Simulation summary

gaseous La(OH)2⁻ (singlet, anion of: dihydroxolanthanum) was studied in ωB97X-D3(BJ), where its zero-point energy E$_{ZP}$ equals 0.629 eV, its ω$_{min}$ (harmonic) equals 101 cm-1 and its maximum harmonic vibrational wavenumber equals 3999 cm-1.
Within ωB97X-D3(BJ), gaseous Sr(C5Me5)⁻ (singlet, anion of: (pentamethylcyclopentadienyl)strontium) is found to have a zero-point energy E$_{ZP}$ of 6.012 eV.
Within ωB97X-D3(BJ), gaseous Mo(CO)4(PMe3)⁺ (doublet, cation of: tetracarbonyl(trimethylphosphine)molybdenum) is found to have a zero-point energy E$_{ZP}$ of 4.036 eV.
Within ωB97X-D3(BJ), gaseous V(SiH3)Cl3⁻ (triplet, anion of: trichloro(silyl)vanadium) is found to have a zero-point energy E$_{ZP}$ of 0.753 eV, an ω$_{min}$ (harmonic) of 68 cm-1 and a maximum harmonic vibrational wavenumber of 2150 cm-1.
Within ωB97X-D3(BJ), gaseous NiFCl⁻ (doublet, anion of: chlorofluoronickel) is found to have a zero-point energy E$_{ZP}$ of 0.067 eV.
gaseous Y(SH)2⁺ (singlet, cation of: bis(sulfanyl)yttrium) was studied in ωB97X-D3(BJ), where its zero-point energy E$_{ZP}$ equals 0.470 eV, its ω$_{min}$ (harmonic) equals 103 cm-1 and its maximum harmonic vibrational wavenumber equals 2731 cm-1.
Within ωB97X-D3(BJ), gaseous TaFCl4 (name: tetrachlorofluorotantalum) is found to have a zero-point energy E$_{ZP}$ of 0.207 eV, an ω$_{min}$ (harmonic) of 68 cm-1 and a maximum harmonic vibrational wavenumber of 661 cm-1.
Within ωB97X-D3(BJ), gaseous MnBr(CO)⁻ (quartet, anion of: bromo(carbonyl)manganese) (remark: the ion may have a lower form) is found to have a zero-point energy E$_{ZP}$ of 0.216 eV, an ω$_{min}$ (harmonic) of 68 cm-1 and a maximum harmonic vibrational wavenumber of 1803 cm-1.